{"compound": "Nb2CN", "space_group": "Pm", "system": "-3% biaxial strain in the (100) plane", "method": "optB86b-vdW", "density of states within about 0.4 eV of the Fermi energy [states/eV per atom]": 0.382}
{"compound": "MgCu2O3", "space_group": "Pmmn", "system": "-3% biaxial strain in the (001) plane", "method": "PBEsol", "density of states within about 0.4 eV of the Fermi energy [states/eV per atom]": 0.344, "strain energy per atom [meV/atom]": 15.32, "mean in-plane stress σ∥ (positive = tensile) [GPa]": -8.128}
{"compound": "triclinic PtSSe", "space_group": "P1, triclinic", "method": "PBE+D3(BJ)", "density of states within about 0.4 eV of the Fermi energy [states/eV per atom]": 0.189, "total energy with respect to the P3m1-ordered phase [meV/atom]": 0.179}
{"compound": "orthorhombic Zn5Pt5Li2", "space_group": "Cmm2, orthorhombic", "system": "-1.5% (001) biaxial strain, out-of-plane dimension fixed", "method": "PBE", "density of states within about 0.4 eV of the Fermi energy [states/eV per atom]": 0.338}
{"compound": "ReO3-type TiF3", "method": "LDA", "density of states within about 0.4 eV of the Fermi energy [states/eV per atom]": 0.573, "spin polarisation near the Fermi level [%]": 79.39, "largest atomic spin magnetic moment [μ_B]": 1.038}
{"compound": "CdNb2Se6", "space_group": "P42/mnm", "system": "on the lattice of ZnNb2Se6", "method": "PBE", "density of states within about 0.4 eV of the Fermi energy [states/eV per atom]": 0.458}
{"compound": "tetragonal Hg3Mn", "space_group": "P4/mmm, tetragonal", "method": "PBE", "density of states within about 0.4 eV of the Fermi energy [states/eV per atom]": 0.461, "largest atomic spin magnetic moment [μ_B]": 4.503}
{"compound": "tetragonal PtMn", "space_group": "P4/mmm, tetragonal", "system": "(001) plane strained biaxially by +2%", "expt.": "unstrained PtMn (P4/mmm): ordered moment 4.3 μB (for Mn, atomically ordered)", "method": "PBE", "remark": "doubtful: the run may have ended in a false, metastable or unconverged electronic or spin state", "density of states within about 0.4 eV of the Fermi energy [states/eV per atom]": 0.426, "largest atomic spin magnetic moment [μ_B]": 4.119, "strain energy per atom [meV/atom]": 5.824, "mean in-plane stress σ∥ (positive = tensile) [GPa]": 3.091}
{"compound": "monoclinic ordered PtPdGe0.5Si1.5", "space_group": "Pm, monoclinic", "method": "LDA", "density of states within about 0.4 eV of the Fermi energy [states/eV per atom]": 0.266}
{"compound": "hexagonal Co6HfGe4Si2", "space_group": "P-6m2, hexagonal", "method": "LDA (VWN)", "density of states within about 0.4 eV of the Fermi energy [states/eV per atom]": 0.677}
{"compound": "cubic PdSe2", "space_group": "Pa-3, cubic", "method": "revTPSS", "density of states within about 0.4 eV of the Fermi energy [states/eV per atom]": 0.595}
{"compound": "orthorhombic FeSe", "space_group": "Cmme, orthorhombic", "system": "+2.4% (001) biaxial strain, out-of-plane dimension fixed", "method": "LDA", "density of states within about 0.4 eV of the Fermi energy [states/eV per atom]": 0.608, "largest atomic spin magnetic moment [μ_B]": 1.848, "strain energy per atom [meV/atom]": 7.501, "mean in-plane stress σ∥ (positive = tensile) [GPa]": 2.552}
{"compound": "HfZrMoN3", "space_group": "P3m1", "system": "-1.2% biaxial strain in the (0001) plane", "method": "optB88-vdW", "density of states within about 0.4 eV of the Fermi energy [states/eV per atom]": 0.407}
{"compound": "monoclinic Ni8PdPtFe2", "space_group": "P2/m, monoclinic", "system": "(001) plane strained biaxially by +1%", "method": "PBE", "density of states within about 0.4 eV of the Fermi energy [states/eV per atom]": 1.105, "spin polarisation near the Fermi level [%]": -58.84, "largest atomic spin magnetic moment [μ_B]": 2.967, "strain energy per atom [meV/atom]": 2.252, "mean in-plane stress σ∥ (positive = tensile) [GPa]": 3.206}
{"compound": "trigonal NbHfSi2C4", "space_group": "P3m1, trigonal", "system": "+0.75% strain applied along the [0001] axis", "method": "LDA", "density of states within about 0.4 eV of the Fermi energy [states/eV per atom]": 0.267}
{"compound": "Nb5N6", "space_group": "P63/mcm", "system": "+1% biaxial strain in the (11-20) plane", "method": "PBE", "remark": "doubtful", "density of states within about 0.4 eV of the Fermi energy [states/eV per atom]": 0.292}